First-principles data

Crystal	Space group	System	Method	Result
TbFe(CN)6·4H2O	Cmcm	-	r2SCAN+rVV10	bulk modulus 39 GPa
C16H20Cl2CuN8O6	P-1	-	r2SCAN+rVV10	quadrupole coupling size (Cl) 20.2 MHz; highest NQR line (Cl) 10.1 MHz
TiAgZnIn	P4mm	-	r²SCAN	electrons per atom (filled shells, Ti 3d) 3.1; band centre from the Fermi level (filled shells, Ti 3d) -1.63 eV; electrons per atom (filled shells, Ag 4d) 9.8; band centre from the Fermi level (filled shells, Ag 4d) -5.35 eV; electrons per atom (filled shells, Zn 3d) 10; band centre from the Fermi level (filled shells, Zn 3d) -7.57 eV
K3Bi2(PO4)3	C2/c	-	r²SCAN	electrons per atom (filled shells, P 3p) 1.1; band centre from the valence band top (filled shells, P 3p) -4.95 eV; electrons per atom (filled shells, O 2p) 5.1; band centre from the valence band top (filled shells, O 2p) -2.73 eV
C14H10O2N2Cl2	P-1	-	r2SCAN+rVV10	energy of formation -0.12 eV per atom
YMg2Sb2	P-3m1	121Sb Mössbauer spectroscopy	r2SCAN+rVV10	isomer shift against InSb (Sb) 1.78 mm/s; quadrupole coupling (Sb) 0.38 mm/s; field gradient Vzz (Sb) -0.87 ×10²¹ V/m²; field gradient's asymmetry (Sb) 0.00
Ca4Mg3FeSi8O24	P1	-	r2SCAN+U	log moment slope with log volume -0.01; hydrostatic bulk modulus 111 GPa
Sc3Co2Ga	P4/mmm	-	r²SCAN	log moment slope with log volume 1.34; hydrostatic bulk modulus 95.4 GPa